Simulation summary

| formula | space group | functional | result |
|---|---|---|---|
| EuPb | P4/mmm | r2SCAN meta-GGA | magnitude of m_s(Eu) with SOC 6.94 μB |
| ZrRhPt6 | P4/mmm | r2SCAN meta-GGA | magnitude of m_s(Rh) with SOC 0.90 μB; magnitude of m_s(Pt) with SOC 0.17 μB; net spin moment with SOC 1.84 μB per formula unit |
| VFe4Au | F-43m | r2SCAN meta-GGA | magnitude of m_s(V) with SOC 2.36 μB; magnitude of m_s(Fe) with SOC 2.73 μB; net spin moment with SOC 8.03 μB per formula unit |
| VCu3Au12 | P4/mmm | r2SCAN meta-GGA | magnitude of m_s(V) with SOC 2.59 μB |
| Nb6WMn | I4/mmm | r2SCAN meta-GGA | magnitude of m_s(Mn) with SOC 3.01 μB |
| NbVPt14 | P4/mmm | r2SCAN meta-GGA | magnitude of m_s(V) with SOC 1.40 μB |
| Ac5Am | Cmmm | r2SCAN meta-GGA | magnitude of m_s(Am) with SOC 7.01 μB; net spin moment with SOC 7.78 μB per formula unit |
| BaEuCu2Te2F2 | P4mm | r2SCAN meta-GGA | magnitude of m_s(Eu) with SOC 6.74 μB |
| Tl4CrPu3S8 | R-3m | r²SCAN+rVV10 | magnitude of m_s(Cr) with SOC 3.08 μB; magnitude of m_s(Pu) with SOC 4.46 μB; net spin moment with SOC 17.53 μB per formula unit |
| NaLiPaBr6 | P-31c | r²SCAN+rVV10 | magnitude of m_s(Pa) with SOC 0.90 μB; net spin moment with SOC 0.93 μB per formula unit |
| C8H24FeN2Se10Sn4 | I-4 | r²SCAN+rVV10 | magnitude of m_s(Fe) with SOC 3.35 μB; net spin moment with SOC 4.00 μB per formula unit |
| Hf3Co2Rh | Cmmm | r2SCAN meta-GGA | magnitude of m_s(Co) with SOC 1.55 μB; magnitude of m_s(Rh) with SOC 0.22 μB; net spin moment with SOC 2.63 μB per formula unit |